At the r2SCAN level, inverse spinel copper(II) gallate (P4$_{1}$22) shows an electron mass (in the ab plane) of 9.4 m_e.

At the r²SCAN+rVV10 level, RbPbAsCl$_{6}$ (P312) shows an electron mass (in the ab plane) of 0.84 m_e and an electron mass (along c) of 1.5 m_e.

At the r2SCAN level, Nb$_{3}$Sb(PO$_{4}$)$_{6}$ (Pc) shows an electron mass (at 7° from the normal to the ab plane) of 9.5 m_e, an electron mass (along b) of 14 m_e and an electron mass (at 7° from a) of 15 m_e.

At the r2SCAN level, WSb2O6 (Aea2) shows an electron mass (along c) of 0.77 m_e and an electron mass (along a) of 2.5 m_e.

According to r²SCAN+rVV10, Rb$_{2}$Sm$_{2}$ZrSe$_{6}$ (C2/m) has an electron mass (along b) of 0.41 m_e, an electron mass (at 6° from the normal to the bc plane) of 0.83 m_e and an electron mass (at 6° from c) of 1.8 m_e.

At the r²SCAN+rVV10 level, Rb$_{2}$LiCaBr$_{5}$ (Cmc2$_{1}$) shows an electron mass (along a) of 0.44 m_e, an electron mass (along c) of 1.0 m_e and an electron mass (along b) of 5.7 m_e.

At the r²SCAN+rVV10 level, ordered Sn$_{1.5}$Ge$_{0.5}$S$_{3}$ (P2$_{1}$/m) shows an electron mass (along b) of 0.67 m_e, an electron mass (at 11° from a) of 1.1 m_e and an electron mass (at 11° from the normal to the ab plane) of 4.9 m_e.

According to r²SCAN+rVV10, Ba$_{2}$Cu$_{2}$NpSe$_{5}$ (C2/m) has an electron mass (at 7° from c) of 2.8 m_e, an electron mass (along b) of 5.4 m_e and an electron mass (at 7° from the normal to the bc plane) of 6.1 m_e.

According to r²SCAN+rVV10, C14H10N4O6S (P-1) has an electron mass (at 5° from [011]) of 4.9 m_e, an electron mass (at 8° from the normal to the bc plane) of 11 m_e and an electron mass (at 18° from [01−1]) of 22 m_e.

At the r²SCAN+rVV10 level, CsSmZnTe$_{3}$ (Cmcm) shows an electron mass (along a) of 0.23 m_e, an electron mass (along c) of 1.2 m_e and an electron mass (along b) of 3.4 m_e.

At the r²SCAN+U+rVV10 level, Mn$_{2}$TiO$_{6}$ (C2/m) shows an electron mass (along c) of 1.8 m_e, an electron mass (along b) of 1.9 m_e and an electron mass (normal to the bc plane) of 35 m_e.

At the r2SCAN level, KOs(PO$_{4}$)$_{2}$ (R-3) shows an electron mass (in the ab plane) of 3.5 m_e.

At the r²SCAN+rVV10 level, BHSe (C2/m) shows an electron mass (along b) of 0.18 m_e, an electron mass (along [101]) of 1.2 m_e and an electron mass (at 23° from c) of 2.2 m_e.

At the r2SCAN level, RbIn(CO3)2 (R-3) shows an electron mass (in the ab plane) of 0.63 m_e and an electron mass (along c) of 13 m_e.

According to r2SCAN, Sr$_{5}$Ru$_{2}$N$_{7}$ (P-1) has an electron mass (at 7° from [101]) of 2.1 m_e, an electron mass (at 8° from [110]) of 4.7 m_e and an electron mass (at 2° from [1−1−1]) of 12 m_e.

According to r2SCAN, Rb2AgF6 (C2/m) has an electron mass (along b) of 2.6 m_e and an electron mass (along a) of 14 m_e.